Computed values

| Compound | Space group | Theory | Result |
|---|---|---|---|
| MnTa2NbS8 | Pmm2 | r2SCAN+rVV10 | ΔE_f -1.06 eV/atom |
| La5Ni4P5 | R-3m | GGA-PBE | calculated density 6.31 g/cc; decomposition energy ΔE_d (compound minus competing phases) 10 meV/atom; E_coh 5.35 eV/atom; total density of states (TDOS) at E_F 0.37 per eV per atom |